First-principles data

r2SCAN run on LaPt3Al2(10-10) surface (space group P6/mmm, No. 191), outermost layer Al, subsurface 2 Pt finished: work function = 4.2 eV
HSE06 run on NaPr2IrO6(0 1 0) surface (space group P21/c, No. 14), outermost layer O, subsurface O, from the bulk band edges (remark: 4f levels left out) finished: electron affinity = 4.0 eV
r2SCAN run on U2N2Se (space group P-3m1), (10-10) surface, ending in half a plane of Se over UN finished: outer atoms move out from slab middle (Se) = 0.01 Å
r2SCAN run on scandium trialuminide (ScAl3) (space group P63/mmc, No. 194), (10-10) slab, outermost layer half a plane of Al, subsurface Sc and, on the other side, outermost layer half a plane of Al, subsurface Sc2Al2 finished: mean surface energy = 1.46 J/m², mean tensile surface stress averaged over directions = 1.3 N/m
HSE06 run on AgInSeS (space group Cc, No. 9), H interstitial defect (H_i) finished: transition level above valence band (+1/0) = 1.21 eV, transition level below conduction band (+1/0) = 0.01 eV
r2SCAN with HSE06 band edges run on ScWN3 (space group P21/m, No. 11), N self-interstitial (N_i) (remark: further charges may be stable) finished: emission width at 300 K (electron capture at charge +3) = 0.60 eV
r2SCAN+rVV10 run on BaCdSbF(1 0 2) surface (space group P4/nmm, No. 129), outermost layer CdF, subsurface Sb finished: outer atoms move out from slab middle (F) = -0.15 Å, outer atoms move out from slab middle (Cd) = -0.26 Å
r2SCAN run on rhombohedral holmium oxyfluoride(10-11) surface, outermost layer F, subsurface Ho (remark: 4f levels left out) finished: computed gap at face = 5.42 eV
HSE06 run on Si2NCl5 (space group P21/c), (011) surface, ending in Cl over Cl, Cl, Cl and Si2Cl, from the bulk band edges finished: ionization energy = 8.4 eV
r2SCAN+rVV10 with HSE06 band edges run on 1T-titanium disulfide, P substitutional on S (P_S), Δμ at the growth limit of lowest defect ΔHf (remark: further charges may be stable) finished: formation energy with Fermi level in mid gap = 1.43 eV
r2SCAN with HSE06 band edges run on Li2Mg2(SO4)3 (space group Pbcn), N on O's site, site 8d at 0.18 0.17 0.74 finished: emission width at 300 K (electron capture at charge 0) = 0.95 eV
HSE06 run on cubic scandia, Si-vacancy pair (Si_Sc–v_O) finished: binding energy (positive if they attract) (Si_Sc(+1) + v_O(+2) → Si_Sc–v_O(+3)) = 0.67 eV, binding energy (positive if they attract) (Si_Sc(+1) + v_O(+1) → Si_Sc–v_O(+2)) = 0.40 eV, binding energy (positive if they attract) (Si_Sc(+1) + v_O(0) → Si_Sc–v_O(+1)) = 0.51 eV, binding energy (positive if they attract) (Si_Sc(-1) + v_O(0) → Si_Sc–v_O(-1)) = 1.16 eV, binding energy (positive if they attract) (Si_Sc(-1) + v_O(-1) + e⁻ → Si_Sc–v_O(-3)) = 1.87 eV
r2SCAN run on SrIrIn5(1 0 1) surface (space group P4/mmm, No. 123), outermost layer In, subsurface In and IrIn finished: work function = 4.1 eV
HSE06 run on RbZn2(HPO4)(PO4) (space group P-1, No. 2), (0 0 1) slab, outermost layer H, subsurface O and PO, from the bulk band edges finished: electron affinity = 1.2 eV
r2SCAN run on filled skutterudite ThRu4P12(2 1 1) surface, outermost layer P, subsurface ThRu (out of ThRu2) and P and, on the other side, outermost layer Ru (out of ThRu2), subsurface P finished: mean surface energy = 1.82 J/m², mean tensile surface stress averaged over directions = 0.2 N/m
r2SCAN run on Sc2MgGa2(1 0 0) surface (space group P4/mbm, No. 127), outermost layer half a plane of Mg, subsurface Ga finished: outer atoms move out from slab middle (Mg) = -0.08 Å
r2SCAN with HSE06 band edges run on strontium selenite (SrSeO3) (space group P21/m, No. 11), Cl substitutional on O (Cl_O), atomic position 2e: 0.83, 0.25, 0.89 finished: unpaired electrons (charge +1) = 0.00, unpaired electrons (charge 0) = 1, unpaired electrons (charge -1) = 0.00
HSE06 run on CdSb-type zinc monoantimonide, C substitutional on Sb (C_Sb) finished: transition level above valence band (0/-1) = 0.00 eV, transition level below conduction band (0/-1) = 0.62 eV
r2SCAN+rVV10 run on RhBi3 (space group Pnma), (100) surface, ending in Bi over Bi, RhBi and Bi finished: surface energy = 0.6 J/m²
r2SCAN run on Ta3Sb(1 0 0) surface (space group Pm-3n, No. 223), outermost layer half a plane of Ta, subsurface Ta2Sb finished: surface energy = 2.4 J/m²
r2SCAN run on Zr5GeSb3(0001) surface (space group P63/mcm, No. 193), outermost layer Zr2Ge, subsurface Zr3Sb3 finished: work function = 3.1 eV
r2SCAN run on Pr6N3S4Br(1 0 1) surface (space group Pnma, No. 62), outermost layer Pr, subsurface Pr2NS2Br finished: surface energy = 1.0 J/m²
HSE06 run on palmierite-type barium orthophosphate(01-12) surface, outermost layer BaO, subsurface O, from the bulk band edges finished: ionization energy = 6.3 eV
HSE06 run on monoclinic hafnia, Ca-Si pair (Ca_Hf–Si_Hf) (remark: the host may rearrange around Ca_Hf–Si_Hf(+1); a lower state of Ca_Hf–Si_Hf(+1) may be missing; the host may rearrange around Ca_Hf–Si_Hf(0)) finished: transition level above valence band (+1/0) = 0.56 eV, transition level below conduction band (+1/0) = 5.12 eV
r2SCAN+U run on Ba3NiSb2O9(10-10) surface (space group P63/mmc, No. 194), outermost layer half a plane of Ba2Ni2, subsurface O finished: filled surface states above valence top = 0.29 eV, empty surface states below conduction bottom = 0.50 eV, tensile surface stress averaged over directions = -0.5 N/m
r2SCAN with HSE06 band edges run on gurimite (barium orthovanadate), W substitutional on vanadium (W_V) finished: zero phonon line (hole capture at charge 0) = 4.32 eV, relaxation energy (hole capture at charge 0) = 0.96 eV, mean phonon energy (hole capture at charge 0) = 81 meV, lower bound on the Huang Rhys factor (hole capture at charge 0) = 11.8, classical barrier to nonradiative capture (hole capture at charge 0) = 2.96 eV, emission peak if radiative (hole capture at charge 0) = 3.37 eV
r2SCAN with HSE06 band edges run on BiCuW2O8 (space group P-1), F on O's site, site 2i at 0.5 0.73 0.92 (remark: further charges may be stable) finished: transition level above valence band (+1/0) = 1.54 eV, transition level below conduction band (+1/0) = 0.81 eV
r2SCAN+rVV10 run on TeSe2(1 1 1) surface (space group C2/m, No. 12), outermost layer TeSe2, subsurface TeSe2 finished: surface energy = 0.2 J/m²
r2SCAN run on SrLaO2(O2) (space group Cm, No. 8), (1 0 0) slab, outermost layer O, subsurface O, O and Sr finished: work function = 5.4 eV
HSE06 run on RbAuO (space group I4/mmm), (101) surface, ending in half a plane of Rb over O, from the bulk band edges finished: electron affinity = 0.7 eV
r2SCAN run on CuGaTeS (space group I212121), (011) surface, ending in Cu over Te, from the bulk band edges finished: ionization energy = 4.8 eV
r2SCAN run on EuCuAs(10-11) surface (space group P63/mmc, No. 194), outermost layer half a plane of Eu, subsurface Cu finished: outer atoms move out from slab middle (Eu) = -0.29 Å